{"compound": "TiTa2NbO8(010) surface", "space_group": "Imm2", "system": "film thickness 6.9 Å", "method": "PBEsol", "average nearest-neighbor distance [angstrom]": 1.924, "slab thickness between the outermost nuclei [angstrom]": 6.391, "min. internuclear distance [angstrom]": 1.857}
{"compound": "rucklidgeite (PbBi2Te4)", "system": "two-dimensional (2D) nanosheet, 2 layers thick", "method": "r²SCAN+rVV10", "average nearest-neighbor distance [angstrom]": 3.133, "thickness between the outermost atoms [angstrom]": 25.67, "average spacing between adjacent layers [angstrom]": 14.33}